Simulation summary

When Mn2RuSi (F-43m) is calculated with LDA (remark: doubtful), the magnetic moment is 0.50 Bohr magnetons per atom. When unstrained PtNi (disordered, Fm-3m) is measured, the saturation moment per atom is 0.25 μB (disordered, vibrating sample magnetometer). We ran optB86b-vdW on PtNi (R-3m) ((11-20) biaxial strain, ε = +1%) and found that its magnetic moment is 0.48 Bohr magnetons per atom.